DFT results

Au₃CuS₂ (I4₁/amd, #141); PBEsol; V/N 19.3 Å3/atom
RbInAsH (P63mc); PBEsol; V/N 25.6 Å3/atom
Fe₆SiN₂ (P3̄1m, #162), at 15 GPa; r2SCAN (remark: doubtful); V/N 10.3 Å3/atom
ScTi₂FeO₆ (R3, #146); PBEsol; V/N 10.5 Å3/atom